Calculated properties

CaFeO$_3$ (calcium ferrate(IV)) (No. 194) by r2SCAN+U => density 3.92 g/cm³, decomposition energy (negative if stable) 99 meV/atom
InTa$_3$N$_6$ (No. 206) by r²SCAN => density 10.21 g/cm³, decomposition energy (negative if stable) 75 meV/atom, atomisation energy per atom 6.46 eV/atom